- SiMe2Cl2 adsorbed on Ru(0001), with a full layer of H in fcc hollows, 0.99 intact molecules per nm²: r2SCAN+rVV10 minimum nonbonded H(ads)···Ru(surf) distance 3.06 Å